Computed values

According to MACE-MPA-0 (machine-learned potential), ordered Mg$_{0.5}$Zn$_{0.5}$S$_{0.25}$Se$_{0.5}$Te$_{0.25}$ in Amm2 has a softest optical mode frequency at q = 0 (negative if unstable) of 43.47 cm-1.
At the MACE-MPA-0 (machine-learned potential) level, PtFeF$_{6}$ in P$\bar{3}$1c shows a softest optical mode frequency at q = 0 (negative if unstable) of 23.70 cm-1.
According to HSE06+D3(BJ), C$_{2}$H$_{5}$Cl in P2$_{1}$/c (at 1 gigapascals) has a softest optical mode frequency at q = 0 (negative if unstable) of 29.05 cm-1.
According to PET-OMAD-S (machine-learned potential), ordered BeSnP$_{1.5}$Sb$_{0.5}$ in C2 has a softest optical mode frequency at q = 0 (negative if unstable) of 81.45 cm-1.
At the PBEsol level, Be$_{2}$Cd$_{3}$Se$_{5}$ in Imm2 shows a softest optical mode frequency at q = 0 (negative if unstable) of 32.42 cm-1.
According to MACE-MPA-0 (machine-learned potential), Ag$_{2}$PtY$_{3}$ in P4/mmm has a softest optical mode frequency at q = 0 (negative if unstable) of 49.25 cm-1.
At the rVV10 level, C$_{6}$H$_{8}$N$_{2}$O$_{2}$ in P2$_{1}$/c (at 6 gigapascals) shows a softest optical mode frequency at q = 0 (negative if unstable) of 78.34 cm-1.
According to PET-OMat-S (machine-learned potential), MgBa$_{5}$ in P4/mmm has a softest optical mode frequency at q = 0 (negative if unstable) of 27.92 cm-1.